Calculated properties

At the vdW-DF2 level, Co2Pt2NiAl in C2/m (spins parallel) shows a density of states within about 0.4 eV of the Fermi energy of 1.217 states/eV per atom, a spin polarization near the Fermi level of -57.77 % and a maximum local spin moment of 1.609 μB.

At the rev-vdW-DF2 level, GeSn₃S₆Te₂ in P3m1 (strained +1.12% in shear between [112̄0] and [11̄00]) (remark: doubtful: the average over energy may be far from the value at the Fermi level itself, and can even change the other way) shows a density of states within about 0.4 eV of the Fermi energy of 0.352 states/eV per atom.